{"compound": "tetragonal Zn2PBr", "space_group": "I-42d, #122", "method": "the relaxation of a second structure type (r2SCAN)", "DFT band gap in the α-NaFeO2-type structure [eV]": 0.00}